DFT results

rev-vdW-DF2 with HSE06 band edges run on rhombohedral YOF (space group R-3m), Mg on Y's site, with the pure elements as reservoirs (remark: not checked against measurements) finished: formation energy with Fermi level in mid gap = 3.65 eV, most stable charge with Fermi level in mid gap = -1 e
RPBE on rescaled rev-vdW-DF2 geometries run on Al-terminated Al3Ta(110) slab with Cl substituted at one Al site 4.0 Å below the surface (remark: the same calculation in rev-vdW-DF2 missed its lab check on pure metals) finished: substitution energy (Cl taken from gaseous HCl minus ½ H2, Al returned to solid Al) = 4.09 eV
r2SCAN + SOC run on CaPd2P2 (space group I4/mmm) (remark: not checked against measurements) finished: Fermi surface area summed over both spins = 23.0 Å⁻², mean Fermi velocity = 6.92 ×10⁵ m/s, density of states at the Fermi level = 0.350 states/(eV atom)
rev-vdW-DF2 run on vdW trilayer of MoSe2 (AbA, bottom), WSe2 (CaC, middle) and MoSe2 (AcA, top), registry given bottom first, anions in caps, strained to a shared lattice constant a (remark: not checked against measurements) finished: valence band maximum relative to the vacuum above = -5.195 eV, conduction band minimum relative to the vacuum above = -4.157 eV
LAK on r2SCAN geometries run on non-crystalline In-Zn oxide of metal composition In:Zn = 1:3, O atom (of a hydroxyl; neighbours Zn at 2.05 Å (which has 4 O), In at 2.21 Å (6 O), Zn at 2.25 Å (5 O); H at 0.989 Å; 0.99 Å from the defect) at interstitial H (charge -1; as a hydroxyl; nearest metals Zn at 2.0 Å, Zn at 2.2 Å, Zn at 2.6 Å, In at 2.6 Å and Zn at 2.7 Å) (remark: such values missed their lab check; a learned potential made the glass; it may ionize in a larger cell; metals trap two of the electrons, and in HSE06 such forms are almost never as stable as charge +1) finished: quadrupole coupling C_Q of ¹⁷O = -4.88 MHz, field-gradient asymmetry η = 0.27
RPBE run on H2 on Ru(0001) precovered with 0.25 ML O in hcp sites, (2×2) cell, molecular adsorption, coverage 0.99 nm⁻² (remark: not checked against measurements; partly dissociated, with a bond stretched by over 18%) finished: adsorption energy (negative if bound) = -0.29 eV
rev-vdW-DF2 run on solid Cu(C5H2F7N2)2 (C5H2F7N2 has SMILES N=C(C(F)=C([NH-])C(F)(F)F)C(F)(F)F), molecular crystal in the P21/c structure, primitive cell of 4 formula units finished: mean Cu-N bond length = 1.948 Å, shortest intermolecular F-H contact = 2.23 Å, shortest intermolecular F-C contact = 3.00 Å, shortest intermolecular F-F contact = 2.78 Å, shortest intermolecular Cu-F contact = 3.29 Å
HSE06-D3(BJ)//r2SCAN+rVV10 run on amorphous Si3N4 with 4.3 NH2 and 4.3 NH per nm², reaction N-H* + MoO2Cl2 → N-MoO2Cl* + HCl at a full inhibitor layer of HCOOH (bound by HCOOH + NH2* → CHO2* + NH3; 4.3 per nm²), 1.16 nm² cell (remark: not checked against measurements; its edge-sharing tetrahedra may be unusually reactive; one patch of a glass that a learned potential made; the separated products may be too high; the slab has a lower form) finished: reaction energy (from the separated reactants to the separated products) = -0.21 eV
r2SCAN with semicore states run on glassy InGaZnO4, O atom (bonded to 1 In and 2 Ga at 1.83 to 2.24 Å), pristine, quenched model 8 (remark: such values missed their lab check; a learned potential made the glass) finished: quadrupole coupling C_Q of ¹⁷O = 4.68 MHz
LAK on r2SCAN geometries run on amorphous In-Ga-Zn oxide (In:Ga:Zn = 5:1:3), O atom (bonded to 3 In and 1 Zn; 2.73 Å from the defect) at an O vacancy holding two H (charge +2; as one H on metal and a hydroxyl; the missing O was bonded to 3 In and 1 Zn; nearest metals In at 2.1 Å, In at 2.1 Å, In at 2.6 Å, Zn at 2.7 Å and In at 3.6 Å) (remark: such values missed their lab check; a learned potential made the glass; includes a lasting rearrangement of the glass) finished: quadrupole coupling C_Q of ¹⁷O = 3.36 MHz
optB88-vdW//rev-vdW-DF2 run on Ni/Si-terminated NiSi(111) with adsorbed CH3CNCH2 (remark: the same calculation in rev-vdW-DF2 missed its lab check) finished: formation energy (against CH4(g), NH3(g) and H2(g)) = 2.46 eV
B3LYP-D4/C-PCM with no outer waters run on aqueous-phase [Mg(H3SiO4)(H2O)5]+, octahedral, singlet, ligand bound by 1 O, protonated at O ×3; ligand, in any protonation state: silicate finished: bond length from Mg to the ligand's O = 1.989 Å, shortest bond length from Mg to water = 2.105 Å, longest bond length from Mg to water = 2.140 Å
r2SCAN+rVV10 run on EtI adsorbed on bare monoclinic WO3(001), coverage 0.92 per nm², intact finished: shortest bond from adsorbate I to surface W = 3.23 Å, largest change in I-C bond length on adsorption = 0.009 Å, largest change in C-H bond length on adsorption = -0.006 Å, largest change in C-C bond length on adsorption = -0.002 Å
rev-vdW-DF2 run on surface reaction SiIN(C(CH3)(NCH3))(CH3)(ads) → SiN(C(CH3)(NCH3))(CH3)(ads) + I(ads) on CoSi2(111) with Si termination finished: Si-I distance in the transition state (breaking bond) = 3.16 Å, magnitude of the transition state's imaginary frequency (rigid slab) = 28 cm-1, net Bader charge on the adsorbate in the transition state = -0.31 e, zero-point correction to the forward barrier = -0.02 eV
harmonic transition-state theory on RPBE//rev-vdW-DF2 run on the reaction Al(CH3)2Cl* + RhCl(CO)2* → Al(CH3)2Cl2* + Rh(CO)2* on Al/Rh-terminated RhAl(110) (remark: close to its periodic image, so may depend on the cell's size; only an estimate, as no saddle converged; further bonds break past the saddle) finished: log10 of the forward rate constant in s⁻¹ (200 °C, per site at unit coverages) = 4.0, log10 of the forward rate constant in s⁻¹ (300 °C, per site at unit coverages) = 5.5, log10 of the forward rate constant in s⁻¹ (400 °C, per site at unit coverages) = 6.5, log10 of the backward rate constant in s⁻¹ (300 °C, per site at unit coverages) = -0.9
HSE06 on r2SCAN geometries run on GaAs (space group F-43m), S on As's site at the As core of the 30° Shockley partial, Burgers vector 1/6⟨112⟩, line along ⟨110⟩, glide plane (111), core structure: glide set, with its core atoms paired along the line, one defect per 16.0 Å of line (remark: not checked against measurements; includes the potential of a charged line, which depends on the cell) finished: transition level above the bulk valence band (+1/-1, at the core) = 0.33 eV
HSE06 run on rhombohedral BaTiO3 (space group R3m), C on Ba's site (remark: a further charge may be stable) finished: highest stable charge = 2 e, lowest stable charge = 0.00 e
r2SCAN + T-matrix and Boltzmann transport run on diamond (C), As_i, q = +2, 1 unpaired spin, defect density 1e20 cm⁻³, without phonon-carrier scattering (remark: this method missed its lab check on dopants that give free carriers; leaves out scattering by the defect's spin or reorientation) finished: lattice thermal conductivity at 300 K (free paths limited by boundaries to 20 nm) = 54.8 W/(m K), lattice thermal conductivity at 300 K (free paths limited by boundaries to 100 nm) = 123 W/(m K), lattice thermal conductivity at 300 K (free paths limited by boundaries to 1000 nm) = 197 W/(m K)
HSE06 + Boltzmann transport with a constant mean free path run on Hf4NiP (space group P4/mcc), after r2SCAN structural relaxation (remark: the same calculation in r2SCAN missed its lab check; a component's sign depends on the scattering that is assumed) finished: ordinary weak-field Hall coefficient at 295 K (negative if electron-like) (field along a) = -1.74 ×10⁻¹⁰ m³/C, ordinary weak-field Hall coefficient at 295 K (negative if electron-like) (field along c) = -9.70 ×10⁻¹⁰ m³/C, ordinary weak-field Hall coefficient at 295 K (negative if electron-like) (averaged over directions) = -4.39 ×10⁻¹⁰ m³/C
HSE06-D3(BJ)//r2SCAN+rVV10 run on Co native oxide surface model: wurtzite CoO(0001), 5.7 OH/nm², all bridging, tetrakis(dimethylamido)hafnium adsorbed on a full inhibitor layer of acetic acid (bound by AcOH + OH* → C2H3O2* + H2O; 5.7 per nm²), lateral cell area: 1.40 nm² (remark: not checked against measurements) finished: molecular adsorption energy (negative if bound) = -0.53 eV
scalar-relativistic PBE0 run on two-atom system of uncharged Ga and In in free space, lowest potential curve found, separated-atom asymptote set to zero (remark: not checked against measurements) finished: interaction energy (2.2 Å apart) = -0.469 eV, interaction energy (2.4 Å apart) = -1.052 eV
ωB97M(2)//PBE0-D3(BJ) run on the gas-phase reaction WOI2 → WOI + I (remark: not checked against measurements) finished: reaction enthalpy at 298 K = 326.3 kJ/mol
HSE06 run on O vacancy that has trapped two H in amorphous In–Ga–Zn oxide of composition In:Ga:Zn = 10:1:1 (remark: a learned potential made the glass; not checked against measurements) finished: standard deviation over sites of the reaction energy per H of filling the vacancy from H2 gas (charge 0 when empty and 0 when filled, Fermi level at the conduction band minimum) = 0.23 eV, standard deviation over sites of the reaction energy per H of filling the vacancy from H2 gas (charge +2 when empty and 0 when filled, Fermi level at the conduction band minimum) = 0.36 eV
CCSD(T)//ωB97X-D3(BJ) run on dissociative electron attachment to gas-phase Ru(O)H2 yielding O⁻ and RuH2 (remark: not checked against measurements; some of this molecule's thresholds have a large triples correction) finished: thermochemical threshold energy at 0 K = 3.75 eV
HSE06 (relaxed in HSE06) run on F dopant at the O site of amorphous In-Zn-O with cation ratio In:Zn = 1:2, average over sites (remark: a learned potential made the glass; not checked against measurements; some sites trap no further electrons; some of its traps are shallow in r2SCAN, and may ionise in a larger cell) finished: transition level below conduction band (+1/-1) = -0.95 eV
scalar-relativistic ωB97M-V run on two-atom system of uncharged B and Ta in free space, lowest electronic state found, head-on collision, vs. center-of-mass energy (remark: not checked against measurements; lacks spin-orbit coupling, which matters here) finished: distance of closest approach (at 1 eV) = 1.497 Å, distance of closest approach (at 3 eV) = 1.401 Å, distance of closest approach (at 10 eV) = 1.250 Å, distance of closest approach (at 30 eV) = 1.051 Å, distance of closest approach (at 100 eV) = 0.818 Å, distance of closest approach (at 300 eV) = 0.611 Å
HSE06-D3(BJ)//r2SCAN+rVV10 with a ωB97M-V cluster correction run on H-covered Si(001)-2×1, reaction GaCH3(g) + H* → GaH(CH3)* (insertion in a surface bond) at a surface Si atom, 2.36 nm² cell (remark: not checked against measurements) finished: adsorption energy before reaction (negative if bound) = -0.48 eV, reaction energy (from the separated reactants to the product) = -1.09 eV
HSE06 run on an O vacancy with added H near the interface of amorphous Al2O3 on amorphous SiO2, 1.2 Å into the amorphous Al2O3 from interface 1 (remark: one site in one model; shallow levels aren't counted; the passivant doesn't stay bonded at the defect; includes a wider rearrangement of the stack) finished: stable charge with the Fermi level at the VBM of amorphous Al2O3 = 3 e, stable charge with the Fermi level at the CBM of amorphous Al2O3 = -1 e
rev-vdW-DF2 run on C40 TaSi2 (space group P6422) finished: energy of formation = -0.4 eV/atom; vs observed: formation enthalpy -0.403 eV/atom (298 K)
CCSD(T)//ωB97X-D3(BJ) run on gas-phase electron-impact dissociative ionization e + AsOBr2 → AsBr2⁺ + O + 2e (remark: not checked against measurements) finished: thermochemical threshold energy at 0 K = 11.75 eV
B2GP-PLYP-D3(BJ)//ωB97X-D3(BJ) run on gaseous VOCl, name: chlorooxovanadium (remark: the singlet is spin-contaminated, so the true gap is probably about twice this) finished: electronic energy of the singlet relative to the triplet = 0.33 eV
PBE0-D3(BJ)//ωB97X-D3(BJ) run on gas-phase ion-pair formation e⁻ + MeNH2 → CH3⁺ + NH2⁻ + e⁻, parent molecule: methylamine (remark: not checked against measurements) finished: thermochemical threshold energy at 0 K = 12.95 eV